First-principles data

Within r²SCAN+rVV10, potassamide in P2_1/m is found to have a K RMS displacement per axis at 0 K of 0.066 angstrom, a N RMS displacement per axis at 0 K of 0.083 angstrom and a H RMS displacement per axis at 0 K of 0.165 angstrom. Within r²SCAN, F1 La1 O4 Se1 in C2/m is found to have a Fröhlich coupling constant α for holes of 11.1 and an average ħω_LO of 49 meV. Within r²SCAN+U+rVV10, nickel dibromide in R-3m (evaluated at temperature T = 300 K) is found to have a median heat-carrier speed in the least thermally conductive direction of 1.2 km/s and a median phonon lifetime (heat-carrying modes, minimum-κ direction) of 27 ps. chromium orthovanadate-III (evaluated at temperature T = 300 K) was studied in r²SCAN+U, where its a-axis phonon thermal conductivity κ_ph equals 29 W m⁻¹ K⁻¹, its κ_lat (b axis) equals 26 W m⁻¹ K⁻¹ and its LTC along the c-axis equals 29 W m⁻¹ K⁻¹.